DFT results

| Compound | measured | Functional | Elastic constant C33 [GPa] | Elastic constant C44 [GPa] | Elastic constant C66 [GPa] |
|---|---|---|---|---|---|
| hcp Er | C33 = 84.7 GPa (single crystal), C44 = 28.1 GPa (hcp, single crystal, 298 K) | AM05 | 94.3 | 30.1 | 30.9 |